Computed values

crystal  symmetry  case  functional  result
GeSbTi  P4/nmm  -  DFT-PBEsol  temperature coefficient of resistivity (TCR) due to electron-phonon scattering at 300 K 0.38 % per K
Cd3Si8C8  P3m1  wavelength: 450, thickness: 10  DFT-PBEsol  450 nm reflectivity contrast between light polarizations 2 points
B2 CdSc  Pm-3m  -  PBEsol, fully quasi-harmonic  average linear CTE at 300 K from full quasi-harmonic PBEsol calculations 13.4 10⁻⁶/K
F6PbTh  P-6m2  -  r2SCAN+rVV10  E_form -3.73 eV/atom